Calculated properties

Y5PtSe4 (space group I4/mmm, No. 139), (100) surface plane, t_film = 8.0 Å; r2SCAN+D3(BJ); E_vac − EF: 3.11 eV
Ba2Ag, (100) thin film, t ≈ 12 Å, outermost Ag atoms replaced with Cd; r²SCAN; E_vac − EF: 2.70 eV
TaPt2, (001) film, about 10 Å thick, with Pd for the outermost Pt; WC; E_vac − EF: 4.65 eV
LiCeSn2 (space group Cmcm, No. 63), (001) surface plane, t_film = 6.8 Å; GGA-PBEsol; E_vac − EF: 3.88 eV
Sr3Pd2Sn3 (space group C2/m, No. 12), (010) surface plane, t_film = 4.7 Å; r²SCAN; E_vac − EF: 3.06 eV
LaYNi4Sn2 (space group P-6m2), (11-20) surface, 10.9 Å film; vdW-DF2; E_vac − EF: 4.16 eV
CrMoCN (space group P-3m1, No. 164), (11-20) surface plane, t_film = 4.1 Å; HSE; E_vac − EF: 4.23 eV
WInO4 (space group Cmmm), (010) surface, 14.1 Å film; r2SCAN+rVV10; E_vac − EF: 4.44 eV
VMo4 (space group C2/m), (001) surface, 10.7 Å film; rMGGAC; E_vac − EF: 3.81 eV
ZrPtSi (space group P-62m, No. 189), (10-10) surface plane, t_film = 15.1 Å; r²SCAN; E_vac − EF: 4.47 eV
SrMgAl4 (space group P6/mmm, No. 191), (10-10) surface plane, t_film = 8.0 Å; HLE17; E_vac − EF: 4.99 eV
TiPd7 (space group I4/mmm, No. 139), (100) surface plane, t_film = 5.8 Å; r²SCAN; E_vac − EF: 4.73 eV
Fe6Co (space group I4/mmm, No. 139), (001) surface plane, t_film = 9.8 Å; GGA-PBEsol; E_vac − EF: 4.00 eV
Sc2Fe2CSn2 (space group C2/m, No. 12), (010) surface plane, t_film = 5.1 Å; HSE; E_vac − EF: 3.59 eV
CaLa4Ag5 (space group P4/mmm, No. 123), (110) surface plane, t_film = 7.8 Å; r²SCAN; E_vac − EF: 2.92 eV
Ag2RhBr6 (space group P-31m, No. 162), freestanding sheet, 2-layer; rVV10; E_vac − EF: 6.29 eV
CeIrGe3 (space group I4mm, No. 107), (100) surface plane, t_film = 8.7 Å; GGA-PBEsol; E_vac − EF: 4.15 eV
Ti2GaC MAX phase, (11-20) surface plane, t_film = 7.6 Å; AM05; E_vac − EF: 2.67 eV
TaNiAl2 (space group P4/mmm, No. 123), (110) surface plane, t_film = 10.0 Å; r²SCAN; E_vac − EF: 4.40 eV
BaY2Ag3 (space group P4/mmm), (110) surface, 5.2 Å film; r2SCAN+rVV10; E_vac − EF: 2.84 eV
Fe2PtPdNi2 (space group P4/mmm, No. 123), (101) surface plane, t_film = 7.7 Å; HSE; E_vac − EF: 4.41 eV
Zr3NbN3 (space group Cmcm), (001) surface, 9.2 Å film; HSE; E_vac − EF: 2.93 eV
Zn2InSb2 (space group P-3m1, No. 164), (11-20) surface plane, t_film = 8.6 Å; HSEsol+SOC; E_vac − EF: 4.81 eV
SrAg2SbAs (space group P4/nmm, No. 129), (100) surface plane, t_film = 4.6 Å; r²SCAN; E_vac − EF: 4.28 eV